Simulation summary

Crystal & Symmetry & Functional & Density of states within about 0.2 eV of the Fermi level [states/eV per atom] \\
\hline
KCd2Hg2As3 & R-3m & PBEsol & 0.062 \\
SnSiP2 & I-42d & TASK & 0.082 \\